We ran DFT (PBE) on Ni₂InBi (space group Pmn2₁) (biaxially strained by +1.5% in the (010) plane) and found that its first-shell In bond distance (max.) is 2.852 Å and its out-of-plane strain ε_⊥ for the (010) orientation is -2.287 %. We ran DFT (PBEsol) on CoPd (space group P6̄m2) (uniaxial [0001] strain of -0.75%) and found that its magnetic moment is 1.1 μB per atom. In the lab, unstrained CoPd (Fm-3m) shows a saturation moment per atom of 1.16 μB (extrapolated to 0 K and infinite field, magnetic induction).